Simulation summary

SiO2(101) (α-cristobalite, 4.9 single silanols/nm²), reaction O-Ta(NtBu)(NMe2)2* + H2O → O-Ta(NtBu)(NMe2)(OH)* + HNMe2 (co-reactant's ligand exchange; following O-H* + Ta(NtBu)(NMe2)3 → O-Ta(NtBu)(NMe2)2* + HNMe2; the grafted Ta is bonded to one O of the surface), cell area 1.63 nm²; HSE06-D3(BJ)//r²SCAN+rVV10 (remark: not checked against measurements); energy change on reactant adsorption (adsorbed minus separated): -0.61 eV; E_rxn (non-interacting reactants to non-interacting products): -0.20 eV; reaction energy ΔE at the best site sampled, with reactants and products at infinite separation: -0.35 eV; reaction energy ΔE_r before product desorption, referenced to the separated reactants: -0.70 eV; ΔE for desorption of the volatile product: 0.50 eV
H-covered Ge(001)-2×1, reaction Si(SiH3)4(g) + H* → Si(SiH3)3* + SiH4(g) (exchange with a surface group; the two bonds swap partners) at a surface Ge atom, 2.56 nm² cell; r²SCAN+rVV10 (remark: not checked against measurements); energy of adsorption before reaction, with negative values for bound states: -0.53 eV; reaction energy with both reactants and products at infinite separation: -0.70 eV